Relaxed structures from a DFT study of In at the Σ11 (113)[1-10] symmetric tilt grain boundary in bcc Mo

They can include metastable forms and reference structures, such as a clean host or a free molecule. Learned potentials proposed many of the starting structures, and made any amorphous part.

A periodic cell (InMo167), relaxed in r2SCAN with the first 24 atoms held:
168
Lattice="6.6838 7.3892 0 -6.6838 7.3892 0 0 0 27.1508" pbc="T T T"
Mo -1.114 4.393 0.204
Mo 3.342 4.393 0.204
Mo -5.57 7.175 0.159
Mo -1.114 7.175 0.159
Mo 3.342 7.175 0.159
Mo 1.114 11.782 0.204
Mo -1.114 1.754 0.411
Mo -3.342 9.143 0.411
Mo 1.114 9.143 0.411
Mo -3.342 6.43 1.465
Mo 1.114 6.43 1.465
Mo 5.57 6.43 1.465
Mo -3.342 3.718 1.669
Mo 1.114 3.717 1.669
Mo -1.114 11.107 1.669
Mo -5.57 8.432 25.178
Mo -1.114 8.432 25.178
Mo 3.342 8.432 25.178
Mo 1.114 3.627 25.896
Mo -1.114 11.016 25.896
Mo 3.342 11.016 25.896
Mo -3.342 6.364 26.037
Mo 1.114 6.364 26.037
Mo 5.57 6.364 26.037
Mo -5.57 8.519 2.285
Mo -1.114 8.52 2.284
Mo 3.343 8.519 2.284
Mo -1.114 5.719 2.749
Mo 3.341 5.72 2.75
Mo 1.113 13.109 2.749
Mo -1.115 3.077 3.086
Mo -3.343 10.467 3.085
Mo 1.113 10.467 3.085
Mo -3.342 7.795 3.657
Mo 1.115 7.795 3.656
Mo 5.571 7.796 3.657
Mo 1.114 5.049 4.144
Mo -3.343 5.05 4.145
Mo -1.114 12.44 4.145
Mo 1.115 2.411 4.57
Mo -1.113 9.8 4.57
Mo 3.343 9.8 4.57
Mo -5.57 7.095 5.072
Mo -1.113 7.094 5.07
Mo 3.343 7.094 5.071
Mo -1.114 4.407 5.546
Mo 3.343 4.407 5.546
Mo 1.114 11.797 5.546
Mo -1.114 1.741 5.993
Mo -3.341 9.13 5.993
Mo 1.115 9.131 5.993
Mo -3.34 6.434 6.48
Mo 1.116 6.433 6.477
Mo 5.572 6.434 6.481
Mo -3.342 3.743 6.965
Mo 1.116 3.74 6.965
Mo -1.112 11.132 6.965
Mo -5.568 8.448 7.442
Mo -1.112 8.447 7.439
Mo 3.344 8.447 7.44
Mo -1.113 5.746 7.923
Mo 3.344 5.746 7.924
Mo 1.115 13.136 7.927
Mo -1.113 3.079 8.382
Mo -3.337 10.469 8.382
Mo 1.117 10.467 8.383
Mo -3.341 7.793 8.841
Mo 1.116 7.79 8.838
Mo 5.573 7.793 8.842
Mo 1.116 5.073 9.346
Mo -3.344 5.072 9.355
Mo -1.109 12.462 9.356
Mo 1.117 2.451 9.806
Mo -1.107 9.832 9.797
Mo 3.341 9.833 9.797
Mo -5.568 7.08 10.249
Mo -1.109 7.077 10.237
Mo 3.342 7.077 10.239
Mo -1.116 4.415 10.869
Mo 3.351 4.414 10.869
Mo 1.117 11.8 10.878
Mo -1.122 1.76 11.18
Mo -3.328 9.148 11.179
Mo 1.118 9.148 11.182
Mo -3.339 6.347 11.593
Mo 1.117 6.341 11.59
Mo 5.572 6.347 11.594
Mo -3.35 3.759 12.31
Mo 1.117 3.76 12.258
Mo -1.1 11.147 12.31
Mo -5.566 8.423 12.449
Mo -1.1 8.397 12.45
Mo 3.334 8.399 12.451
Mo -1.222 2.981 13.727
Mo -3.328 7.608 13.724
Mo 1.118 7.597 13.737
Mo 5.564 7.613 13.725
Mo -3.229 10.367 13.727
Mo 1.115 10.381 13.776
Mo 1.115 13.028 13.987
Mo -1.112 5.657 14.072
Mo 3.343 5.655 14.065
Mo -5.567 8.275 15.033
Mo -1.117 8.38 15.04
Mo 3.354 8.38 15.041
In 1.117 3.736 15.129
Mo -1.09 11.076 15.245
Mo 3.322 11.076 15.244
Mo -3.34 6.277 15.862
Mo 5.572 6.276 15.86
Mo 1.118 6.382 15.928
Mo -1.09 1.709 16.32
Mo -3.36 9.096 16.32
Mo 1.117 9.083 16.334
Mo -1.152 4.361 16.699
Mo 3.386 4.358 16.701
Mo 1.117 11.719 16.671
Mo -5.568 6.992 17.232
Mo 3.358 7.024 17.25
Mo -1.124 7.024 17.25
Mo 1.117 2.336 17.749
Mo -1.108 9.742 17.73
Mo 3.343 9.743 17.73
Mo 1.116 4.994 18.148
Mo -3.345 4.997 18.16
Mo -1.109 12.386 18.16
Mo -3.334 7.699 18.655
Mo 1.116 7.715 18.681
Mo 5.565 7.699 18.655
Mo -1.114 2.997 19.139
Mo -3.338 10.387 19.14
Mo 1.115 10.387 19.136
Mo -1.113 5.668 19.59
Mo 3.344 5.668 19.591
Mo 1.115 13.057 19.591
Mo -5.569 8.359 20.066
Mo -1.113 8.359 20.075
Mo 3.343 8.359 20.075
Mo 1.116 3.662 20.557
Mo -1.116 11.048 20.553
Mo 3.347 11.048 20.554
Mo -3.343 6.343 21.022
Mo 1.115 6.337 21.025
Mo 5.572 6.343 21.023
Mo -1.109 1.653 21.514
Mo -3.344 9.042 21.515
Mo 1.115 9.047 21.526
Mo -1.115 4.321 21.973
Mo 3.343 4.32 21.973
Mo 1.114 11.708 21.972
Mo -5.569 6.992 22.438
Mo -1.114 6.994 22.432
Mo 3.343 6.994 22.432
Mo 1.115 2.322 22.935
Mo -1.114 9.712 22.942
Mo 3.344 9.713 22.942
Mo -3.342 4.945 23.389
Mo 1.114 4.946 23.39
Mo -1.115 12.334 23.388
Mo -3.341 7.701 23.83
Mo 1.114 7.701 23.833
Mo 5.57 7.701 23.831
Mo -1.113 2.979 24.474
Mo -3.343 10.368 24.475
Mo 1.113 10.368 24.478
Mo -1.113 5.626 24.769
Mo 3.343 5.625 24.768
Mo 1.115 13.016 24.767

A periodic cell (InMo167), relaxed in r2SCAN with the first 24 atoms held:
168
Lattice="6.6838 7.3892 0 -6.6838 7.3892 0 0 0 27.1508" pbc="T T T"
Mo -1.114 4.393 0.204
Mo 3.342 4.393 0.204
Mo -5.57 7.175 0.159
Mo -1.114 7.175 0.159
Mo 3.342 7.175 0.159
Mo 1.114 11.782 0.204
Mo -1.114 1.754 0.411
Mo -3.342 9.143 0.411
Mo 1.114 9.143 0.411
Mo -3.342 6.43 1.465
Mo 1.114 6.43 1.465
Mo 5.57 6.43 1.465
Mo -3.342 3.718 1.669
Mo 1.114 3.717 1.669
Mo -1.114 11.107 1.669
Mo -5.57 8.432 25.178
Mo -1.114 8.432 25.178
Mo 3.342 8.432 25.178
Mo 1.114 3.627 25.896
Mo -1.114 11.016 25.896
Mo 3.342 11.016 25.896
Mo -3.342 6.364 26.037
Mo 1.114 6.364 26.037
Mo 5.57 6.364 26.037
Mo -5.57 8.525 2.283
Mo -1.114 8.524 2.282
Mo 3.342 8.526 2.28
Mo -1.115 5.725 2.75
Mo 1.112 13.115 2.75
Mo 3.341 5.725 2.752
Mo -1.115 3.085 3.086
Mo -3.343 10.474 3.085
Mo 1.112 10.474 3.085
Mo -3.342 7.805 3.655
Mo 1.113 7.806 3.652
Mo 5.57 7.806 3.652
Mo -3.343 5.06 4.139
Mo 1.114 5.06 4.144
Mo -1.116 12.45 4.145
Mo 1.115 2.422 4.57
Mo -1.115 9.812 4.57
Mo 3.343 9.811 4.571
Mo -5.571 7.106 5.07
Mo -1.114 7.106 5.071
Mo 3.342 7.107 5.069
Mo -1.111 4.422 5.544
Mo 3.341 4.421 5.55
Mo 1.11 11.811 5.544
Mo -1.113 1.756 5.992
Mo -3.343 9.148 5.987
Mo 1.113 9.145 5.992
Mo -3.342 6.451 6.478
Mo 1.118 6.451 6.478
Mo 5.567 6.451 6.478
Mo -3.342 3.759 6.954
Mo 1.117 3.761 6.966
Mo -1.117 11.149 6.966
Mo -5.569 8.469 7.439
Mo -1.115 8.469 7.439
Mo 3.342 8.462 7.439
Mo -1.111 5.769 7.925
Mo 3.342 5.769 7.927
Mo 1.111 13.159 7.926
Mo -1.113 3.098 8.38
Mo -3.341 10.487 8.398
Mo 1.114 10.488 8.38
Mo -3.341 7.827 8.824
Mo 1.111 7.816 8.84
Mo 5.573 7.816 8.84
Mo -3.342 5.089 9.311
Mo 1.115 5.098 9.354
Mo -1.116 12.487 9.354
Mo 1.119 2.474 9.801
Mo -1.117 9.863 9.802
Mo 3.342 9.866 9.789
Mo -5.568 7.107 10.243
Mo -1.115 7.107 10.242
Mo 3.342 7.109 10.245
Mo -1.101 4.44 10.892
Mo 3.343 4.432 10.884
Mo 1.102 11.829 10.89
Mo -1.121 1.806 11.172
Mo -3.341 9.178 11.209
Mo 1.123 9.194 11.173
Mo -3.342 6.326 11.468
Mo 1.131 6.378 11.59
Mo 5.555 6.378 11.589
Mo -3.341 3.795 12.303
Mo 1.108 3.809 12.327
Mo -1.106 11.197 12.325
Mo -5.644 8.475 12.449
Mo -1.038 8.471 12.449
Mo 3.342 8.461 12.452
Mo 1.146 7.645 13.723
Mo 5.539 7.644 13.722
In -3.341 7.652 13.72
Mo -1.123 3.037 13.791
Mo 1.125 10.426 13.791
Mo -3.341 10.493 13.781
Mo 3.342 5.659 14.016
Mo -1.125 5.664 14.131
Mo 1.125 13.054 14.128
Mo -5.628 8.349 15.058
Mo -1.053 8.348 15.058
Mo 3.344 8.374 15.053
Mo 1.119 3.677 15.256
Mo -1.116 11.067 15.255
Mo 3.343 11.059 15.269
Mo -3.341 6.228 15.934
Mo 1.122 6.251 15.853
Mo 5.564 6.252 15.854
Mo -1.12 1.668 16.35
Mo -3.341 9.034 16.315
Mo 1.123 9.057 16.349
Mo -1.103 4.304 16.683
Mo 3.343 4.301 16.694
Mo 1.104 11.693 16.685
Mo 3.342 6.98 17.238
Mo -5.578 6.98 17.254
Mo -1.104 6.98 17.254
Mo 1.117 2.331 17.737
Mo -1.113 9.72 17.736
Mo 3.344 9.728 17.749
Mo -3.343 4.966 18.188
Mo 1.118 4.971 18.162
Mo -1.118 12.36 18.162
Mo -3.341 7.688 18.674
Mo 1.114 7.675 18.66
Mo 5.571 7.675 18.659
Mo -1.115 2.975 19.142
Mo -3.341 10.361 19.125
Mo 1.116 10.364 19.141
Mo -1.113 5.646 19.587
Mo 3.343 5.646 19.587
Mo 1.113 13.036 19.587
Mo -5.569 8.342 20.075
Mo -1.115 8.341 20.076
Mo 3.341 8.335 20.074
Mo 1.117 3.642 20.557
Mo -1.116 11.031 20.557
Mo 3.342 11.032 20.569
Mo -3.342 6.324 21.032
Mo 1.115 6.326 21.033
Mo 5.569 6.326 21.032
Mo -1.112 1.637 21.518
Mo -3.341 9.03 21.524
Mo 1.113 9.026 21.518
Mo -1.112 4.306 21.978
Mo 3.341 4.304 21.973
Mo 1.111 11.695 21.977
Mo -5.571 6.981 22.433
Mo -1.113 6.98 22.433
Mo 3.342 6.982 22.434
Mo 1.115 2.313 22.944
Mo -1.115 9.702 22.943
Mo 3.342 9.702 22.942
Mo -3.343 4.94 23.394
Mo 1.115 4.938 23.39
Mo -1.116 12.327 23.39
Mo -3.342 7.694 23.832
Mo 1.114 7.696 23.835
Mo 5.57 7.696 23.835
Mo -1.114 2.975 24.473
Mo -3.342 10.364 24.475
Mo 1.112 10.364 24.474
Mo -1.112 5.622 24.77
Mo 3.343 5.621 24.768
Mo 1.114 13.011 24.77

A slab (InMo167), relaxed in r2SCAN with the first 24 atoms held:
168
Lattice="6.6838 7.3892 0 -6.6838 7.3892 0 0 0 38.97" pbc="T T F"
Mo -5.569 8.437 18.043
Mo -1.113 8.437 18.043
Mo 3.343 8.437 18.043
Mo 1.115 3.625 18.766
Mo -1.113 11.015 18.766
Mo 3.343 11.015 18.766
Mo -3.341 6.361 18.899
Mo 1.115 6.361 18.899
Mo 5.571 6.361 18.899
Mo -1.113 4.411 20.211
Mo 3.343 4.411 20.211
Mo -5.569 7.198 20.186
Mo -1.113 7.197 20.186
Mo 3.343 7.198 20.186
Mo 1.115 11.8 20.211
Mo -1.113 1.77 20.384
Mo -3.341 9.159 20.384
Mo 1.115 9.159 20.384
Mo -3.341 6.44 21.475
Mo 1.115 6.44 21.475
Mo 5.571 6.44 21.475
Mo -3.341 3.725 21.682
Mo 1.115 3.724 21.682
Mo -1.113 11.114 21.682
Mo -3.343 7.73 6.513
Mo 1.112 7.73 6.513
Mo 5.568 7.73 6.513
Mo -1.116 2.903 6.933
Mo -3.344 10.292 6.933
Mo 1.112 10.292 6.933
Mo -1.115 5.602 7.366
Mo 3.341 5.602 7.366
Mo 1.113 12.991 7.366
Mo -5.57 8.328 7.699
Mo -1.114 8.328 7.699
Mo 3.342 8.328 7.699
Mo 1.114 3.622 8.156
Mo -1.114 11.012 8.156
Mo 3.342 11.012 8.156
Mo -3.342 6.352 8.604
Mo 1.114 6.352 8.604
Mo 5.57 6.352 8.604
Mo -1.113 1.693 9.157
Mo -3.34 9.082 9.157
Mo 1.115 9.082 9.157
Mo -1.112 4.374 9.605
Mo 3.344 4.374 9.605
Mo 1.116 11.763 9.605
Mo -5.569 7.045 10.102
Mo -1.113 7.045 10.102
Mo 3.343 7.045 10.102
Mo 1.115 2.326 10.552
Mo -1.113 9.715 10.552
Mo 3.343 9.715 10.552
Mo -3.341 5 11.034
Mo 1.115 5 11.034
Mo -1.113 12.39 11.034
Mo -3.342 7.681 11.515
Mo 1.114 7.681 11.515
Mo 5.57 7.681 11.515
Mo -1.113 2.986 12.008
Mo -3.341 10.375 12.008
Mo 1.115 10.375 12.008
Mo -1.114 5.665 12.464
Mo 3.342 5.665 12.464
Mo 1.114 13.054 12.464
Mo -5.569 8.361 12.944
Mo -1.113 8.361 12.944
Mo 3.343 8.361 12.944
Mo 1.115 3.651 13.4
Mo -1.113 11.04 13.4
Mo 3.342 11.04 13.4
Mo -3.341 6.344 13.88
Mo 1.115 6.344 13.88
Mo 5.571 6.344 13.88
Mo -1.113 1.652 14.368
Mo -3.341 9.041 14.368
Mo 1.115 9.041 14.368
Mo -1.113 4.322 14.841
Mo 3.343 4.322 14.841
Mo 1.114 11.712 14.841
Mo -5.569 7 15.293
Mo -1.113 7 15.293
Mo 3.343 7 15.293
Mo 1.115 2.324 15.811
Mo -1.113 9.713 15.811
Mo 3.343 9.713 15.811
Mo -3.342 4.943 16.244
Mo 1.114 4.943 16.243
Mo -1.114 12.332 16.244
Mo -3.341 7.697 16.695
Mo 1.114 7.697 16.695
Mo 5.57 7.697 16.695
Mo -1.114 2.979 17.334
Mo -3.342 10.368 17.334
Mo 1.114 10.368 17.334
Mo -1.113 5.627 17.642
Mo 3.343 5.627 17.642
Mo 1.115 13.016 17.642
Mo -5.567 8.524 22.317
Mo -1.113 8.527 22.312
Mo 3.346 8.527 22.312
Mo -1.113 5.724 22.772
Mo 3.342 5.723 22.771
Mo 1.115 13.117 22.766
Mo -1.111 3.084 23.093
Mo -3.342 10.473 23.093
Mo 1.116 10.475 23.097
Mo -3.341 7.806 23.676
Mo 1.116 7.808 23.673
Mo 5.573 7.805 23.676
Mo -3.338 5.063 24.16
Mo 1.116 5.06 24.163
Mo -1.113 12.451 24.16
Mo 1.117 2.421 24.595
Mo -1.114 9.808 24.59
Mo 3.347 9.808 24.59
Mo -5.567 7.102 25.106
Mo -1.111 7.106 25.096
Mo 3.345 7.105 25.097
Mo -1.111 4.413 25.573
Mo 3.343 4.413 25.573
Mo 1.115 11.8 25.554
Mo -1.113 1.751 26.015
Mo -3.337 9.14 26.016
Mo 1.117 9.133 26.01
Mo -3.343 6.442 26.495
Mo 1.117 6.445 26.485
Mo 5.576 6.442 26.495
Mo 1.117 3.747 26.993
Mo -3.343 3.755 26.975
Mo -1.106 11.144 26.975
Mo -1.117 8.449 27.461
Mo 3.351 8.448 27.461
Mo -5.568 8.455 27.464
Mo -1.11 5.768 27.939
Mo 3.344 5.767 27.94
Mo 1.118 13.161 27.957
Mo -1.105 3.092 28.416
Mo -3.346 10.481 28.416
Mo 1.118 10.485 28.401
Mo -3.335 7.819 28.869
Mo 1.117 7.81 28.866
Mo 5.571 7.819 28.869
Mo 1.117 5.147 29.344
Mo -3.325 5.134 29.364
Mo -1.124 12.523 29.364
Mo -1.116 9.844 29.811
Mo 3.351 9.844 29.811
Mo 1.118 2.437 29.899
Mo -5.567 7.068 30.298
Mo -1.109 7.108 30.367
Mo 3.342 7.107 30.367
Mo -1.109 4.41 30.805
Mo 3.344 4.409 30.805
Mo 1.116 11.749 30.805
Mo -1.176 1.699 31.238
Mo -3.275 9.089 31.239
Mo 1.117 9.106 31.259
Mo -3.382 6.399 31.605
Mo 1.118 6.374 31.616
Mo 5.619 6.398 31.604
Mo 1.117 3.787 32.02
Mo -1.095 11.072 32.034
Mo 3.328 11.072 32.033
Mo -1.089 8.502 32.458
Mo 3.324 8.503 32.459
In -5.568 8.358 32.835

A slab (InMo167), relaxed in r2SCAN with the first 24 atoms held:
168
Lattice="6.6838 7.3892 0 -6.6838 7.3892 0 0 0 38.97" pbc="T T F"
Mo -5.569 8.437 18.043
Mo -1.113 8.437 18.043
Mo 3.343 8.437 18.043
Mo 1.115 3.625 18.766
Mo -1.113 11.015 18.766
Mo 3.343 11.015 18.766
Mo -3.341 6.361 18.899
Mo 1.115 6.361 18.899
Mo 5.571 6.361 18.899
Mo -1.113 4.411 20.211
Mo 3.343 4.411 20.211
Mo -5.569 7.198 20.186
Mo -1.113 7.197 20.186
Mo 3.343 7.198 20.186
Mo 1.115 11.8 20.211
Mo -1.113 1.77 20.384
Mo -3.341 9.159 20.384
Mo 1.115 9.159 20.384
Mo -3.341 6.44 21.475
Mo 1.115 6.44 21.475
Mo 5.571 6.44 21.475
Mo -3.341 3.725 21.682
Mo 1.115 3.724 21.682
Mo -1.113 11.114 21.682
Mo 5.571 7.646 6.509
Mo -3.32 7.709 6.529
Mo 1.096 7.71 6.529
In -1.112 5.585 6.803
Mo -1.109 2.74 6.924
Mo -3.353 10.312 6.949
Mo 1.127 10.313 6.95
Mo 3.334 5.595 7.377
Mo 1.128 12.985 7.377
Mo -5.558 8.309 7.702
Mo 3.336 8.309 7.702
Mo -1.112 8.37 7.727
Mo 1.085 3.626 8.153
Mo -1.111 11.03 8.164
Mo 3.377 11.016 8.152
Mo 5.573 6.346 8.636
Mo -3.351 6.369 8.634
Mo 1.129 6.37 8.632
Mo -1.11 1.644 9.168
Mo -3.345 9.09 9.152
Mo 1.124 9.09 9.152
Mo -1.111 4.37 9.609
Mo 3.34 4.364 9.613
Mo 1.123 11.753 9.614
Mo -5.555 7.036 10.107
Mo -1.112 7.016 10.067
Mo 3.332 7.037 10.106
Mo 1.116 2.325 10.543
Mo 3.346 9.714 10.542
Mo -1.111 9.717 10.559
Mo -3.333 4.997 11.037
Mo 1.111 4.998 11.038
Mo -1.112 12.387 11.04
Mo -3.337 7.681 11.519
Mo 1.113 7.682 11.519
Mo 5.573 7.686 11.531
Mo -1.112 2.985 11.992
Mo -3.342 10.371 12.011
Mo 1.118 10.372 12.011
Mo -1.111 5.668 12.468
Mo 3.338 5.66 12.465
Mo 1.122 13.049 12.465
Mo -5.572 8.359 12.942
Mo -1.111 8.352 12.932
Mo 3.349 8.359 12.942
Mo 1.113 3.649 13.396
Mo -1.112 11.042 13.406
Mo 3.348 11.039 13.395
Mo -3.339 6.343 13.882
Mo 1.115 6.344 13.882
Mo 5.573 6.339 13.881
Mo -1.112 1.655 14.383
Mo -3.34 9.043 14.372
Mo 1.116 9.043 14.371
Mo -1.113 4.318 14.833
Mo 3.342 4.321 14.842
Mo 1.117 11.71 14.843
Mo -5.567 6.997 15.294
Mo -1.112 7.002 15.294
Mo 3.342 6.998 15.293
Mo 1.115 2.323 15.808
Mo -1.112 9.712 15.808
Mo 3.344 9.712 15.809
Mo -3.34 4.941 16.244
Mo 1.115 4.942 16.244
Mo -1.114 12.332 16.247
Mo -3.34 7.699 16.695
Mo 1.114 7.699 16.695
Mo 5.571 7.695 16.69
Mo -1.114 2.98 17.342
Mo -3.341 10.369 17.335
Mo 1.113 10.369 17.335
Mo -1.113 5.626 17.638
Mo 3.343 5.627 17.643
Mo 1.116 13.017 17.643
Mo -5.568 8.526 22.313
Mo -1.112 8.527 22.312
Mo 3.344 8.527 22.312
Mo -1.113 5.727 22.773
Mo 3.342 5.727 22.773
Mo 1.114 13.116 22.773
Mo -1.113 3.087 23.093
Mo -3.341 10.477 23.093
Mo 1.115 10.477 23.093
Mo -3.341 7.812 23.676
Mo 1.115 7.812 23.676
Mo 5.571 7.812 23.677
Mo -3.341 5.069 24.159
Mo 1.115 5.069 24.159
Mo -1.113 12.458 24.159
Mo 1.116 2.427 24.593
Mo -1.112 9.816 24.593
Mo 3.344 9.816 24.593
Mo -5.568 7.112 25.101
Mo -1.112 7.113 25.1
Mo 3.344 7.112 25.1
Mo -1.113 4.42 25.574
Mo 3.342 4.42 25.574
Mo 1.114 11.809 25.574
Mo -1.112 1.757 26.015
Mo -3.34 9.147 26.015
Mo 1.116 9.147 26.015
Mo -3.34 6.449 26.492
Mo 1.116 6.45 26.492
Mo 5.571 6.449 26.493
Mo -3.34 3.765 26.972
Mo 1.116 3.766 26.972
Mo -1.112 11.155 26.972
Mo -5.568 8.459 27.46
Mo -1.112 8.459 27.459
Mo 3.344 8.459 27.46
Mo -1.112 5.78 27.945
Mo 3.344 5.779 27.945
Mo 1.116 13.169 27.945
Mo -1.112 3.105 28.415
Mo -3.34 10.494 28.414
Mo 1.116 10.494 28.414
Mo -3.339 7.828 28.868
Mo 1.117 7.828 28.868
Mo 5.572 7.828 28.868
Mo -3.34 5.155 29.364
Mo 1.116 5.155 29.364
Mo -1.112 12.545 29.364
Mo 1.116 2.473 29.816
Mo -1.112 9.863 29.816
Mo 3.344 9.863 29.816
Mo -5.569 7.131 30.364
Mo -1.113 7.132 30.364
Mo 3.343 7.131 30.364
Mo -1.113 4.404 30.817
Mo 3.343 4.404 30.817
Mo 1.115 11.793 30.817
Mo -1.113 1.719 31.27
Mo -3.341 9.108 31.27
Mo 1.115 9.108 31.27
Mo -3.341 6.388 31.605
Mo 1.115 6.388 31.605
Mo 5.571 6.388 31.605
Mo 1.114 3.686 32.036
Mo -1.114 11.075 32.036
Mo 3.342 11.075 32.036
Mo -5.57 8.512 32.459
Mo -1.114 8.512 32.459
Mo 3.342 8.512 32.459

A slab (InMo167), relaxed in r2SCAN with the first 24 atoms held:
168
Lattice="6.6838 7.3892 0 -6.6838 7.3892 0 0 0 38.97" pbc="T T F"
Mo -5.569 8.437 18.043
Mo -1.113 8.437 18.043
Mo 3.343 8.437 18.043
Mo 1.115 3.625 18.766
Mo -1.113 11.015 18.766
Mo 3.343 11.015 18.766
Mo -3.341 6.361 18.899
Mo 1.115 6.361 18.899
Mo 5.571 6.361 18.899
Mo -1.113 4.411 20.211
Mo 3.343 4.411 20.211
Mo -5.569 7.198 20.186
Mo -1.113 7.197 20.186
Mo 3.343 7.198 20.186
Mo 1.115 11.8 20.211
Mo -1.113 1.77 20.384
Mo -3.341 9.159 20.384
Mo 1.115 9.159 20.384
Mo -3.341 6.44 21.475
Mo 1.115 6.44 21.475
Mo 5.571 6.44 21.475
Mo -3.341 3.725 21.682
Mo 1.115 3.724 21.682
Mo -1.113 11.114 21.682
Mo -3.34 7.301 6.544
Mo 1.092 7.749 6.507
Mo 5.591 7.743 6.507
In -3.343 10.247 6.523
Mo -1.112 2.937 6.946
Mo 1.111 10.322 6.946
Mo -1.094 5.683 7.328
Mo 1.095 13.071 7.33
Mo 3.341 5.645 7.39
Mo -5.526 8.325 7.694
Mo -1.157 8.326 7.693
Mo 3.343 8.339 7.68
Mo 1.058 3.656 8.183
Mo -1.056 11.046 8.182
Mo 3.345 11.038 8.16
Mo 1.132 6.375 8.604
Mo 5.553 6.374 8.604
Mo -3.341 6.315 8.71
Mo -1.114 1.697 9.145
Mo 1.118 9.087 9.146
Mo -3.34 9.04 9.184
Mo 3.343 4.343 9.564
Mo -1.098 4.372 9.616
Mo 1.102 11.762 9.615
Mo -5.589 7.045 10.096
Mo -1.093 7.044 10.096
Mo 3.343 7.055 10.108
Mo 1.121 2.329 10.544
Mo -1.118 9.719 10.545
Mo 3.343 9.72 10.547
Mo 1.119 5.002 11.037
Mo -1.117 12.392 11.038
Mo -3.341 5 11.065
Mo -3.34 7.695 11.512
Mo 1.117 7.688 11.515
Mo 5.569 7.688 11.514
Mo -1.103 2.985 12
Mo -3.34 10.383 12.003
Mo 1.107 10.374 12.001
Mo 3.343 5.664 12.448
Mo -1.116 5.671 12.465
Mo 1.119 13.061 12.465
Mo -5.565 8.365 12.939
Mo -1.116 8.365 12.938
Mo 3.344 8.367 12.948
Mo 1.115 3.657 13.398
Mo -1.112 11.046 13.398
Mo 3.343 11.041 13.4
Mo -3.34 6.347 13.905
Mo 1.117 6.349 13.882
Mo 5.57 6.349 13.882
Mo -1.113 1.656 14.371
Mo -3.341 9.044 14.364
Mo 1.115 9.045 14.371
Mo -1.11 4.322 14.84
Mo 3.343 4.326 14.84
Mo 1.112 11.712 14.84
Mo -5.57 7.002 15.293
Mo -1.112 7.002 15.293
Mo 3.343 7 15.29
Mo 1.116 2.325 15.81
Mo -1.113 9.714 15.81
Mo 3.343 9.715 15.814
Mo -3.341 4.947 16.24
Mo 1.116 4.946 16.244
Mo -1.115 12.335 16.244
Mo -3.341 7.706 16.705
Mo 1.116 7.7 16.696
Mo 5.57 7.699 16.696
Mo -1.113 2.982 17.334
Mo -3.341 10.371 17.331
Mo 1.113 10.371 17.333
Mo -1.113 5.628 17.642
Mo 3.343 5.629 17.642
Mo 1.115 13.017 17.642
Mo -5.568 8.527 22.312
Mo -1.112 8.527 22.312
Mo 3.344 8.527 22.312
Mo -1.114 5.727 22.774
Mo 3.342 5.727 22.774
Mo 1.114 13.116 22.774
Mo -1.113 3.087 23.093
Mo -3.341 10.477 23.093
Mo 1.115 10.477 23.093
Mo -3.341 7.812 23.675
Mo 1.115 7.812 23.676
Mo 5.571 7.812 23.676
Mo -3.341 5.069 24.159
Mo 1.115 5.069 24.159
Mo -1.113 12.458 24.159
Mo 1.116 2.427 24.593
Mo -1.112 9.816 24.593
Mo 3.344 9.816 24.593
Mo -5.568 7.113 25.1
Mo -1.112 7.113 25.1
Mo 3.343 7.113 25.101
Mo -1.114 4.42 25.574
Mo 3.342 4.42 25.574
Mo 1.114 11.809 25.574
Mo -1.112 1.758 26.015
Mo -3.34 9.147 26.015
Mo 1.115 9.147 26.015
Mo -3.341 6.45 26.492
Mo 1.115 6.45 26.492
Mo 5.571 6.45 26.492
Mo -3.341 3.765 26.972
Mo 1.115 3.766 26.973
Mo -1.113 11.155 26.973
Mo -5.569 8.459 27.46
Mo -1.113 8.459 27.46
Mo 3.343 8.459 27.459
Mo -1.113 5.78 27.945
Mo 3.343 5.78 27.945
Mo 1.116 13.169 27.945
Mo -1.112 3.105 28.414
Mo -3.34 10.494 28.414
Mo 1.115 10.494 28.414
Mo -3.34 7.828 28.869
Mo 1.116 7.828 28.868
Mo 5.572 7.828 28.869
Mo -3.34 5.155 29.364
Mo 1.116 5.155 29.364
Mo -1.112 12.545 29.365
Mo 1.115 2.473 29.816
Mo -1.113 9.863 29.816
Mo 3.343 9.863 29.816
Mo -5.57 7.131 30.364
Mo -1.114 7.132 30.364
Mo 3.342 7.131 30.364
Mo -1.114 4.404 30.817
Mo 3.342 4.404 30.817
Mo 1.114 11.793 30.817
Mo -1.113 1.718 31.27
Mo -3.341 9.108 31.27
Mo 1.115 9.108 31.27
Mo -3.341 6.388 31.605
Mo 1.115 6.388 31.605
Mo 5.571 6.388 31.605
Mo 1.114 3.686 32.036
Mo -1.114 11.076 32.036
Mo 3.342 11.076 32.036
Mo -5.57 8.512 32.459
Mo -1.114 8.512 32.459
Mo 3.341 8.512 32.459
